Compound & System & Functional & Shortest bond from adsorbate O to surface Nb [Å] \\
\hline
O2 adsorbed on the bare (110) facet of Nb & coverage 0.81 per nm², reacted: split into 2 × O (on Nb), 1 O-O bond opened & RPBE & 2.04 \\